{"formula": "V2PtSi2", "sg": "P4/mbm, no. 127", "xc": "vdW-DF3-opt2", "volume [Å³/atom]": 13.4}
{"formula": "ordered Cd0.75Zn0.25S0.25Te0.5Se0.25", "sg": "Pm, no. 6", "xc": "hybrid DFT (HSE06)", "volume [Å³/atom]": 29.6}
{"formula": "ScPd3Au3", "sg": "R-3, no. 148", "xc": "PET-MAD-S 1.6 (machine-learned potential)", "volume [Å³/atom]": 16.7}
{"formula": "MgLaPd2Zn", "sg": "I-4m2", "xc": "PET-OMat-S (machine-learned potential)", "volume [Å³/atom]": 20.7}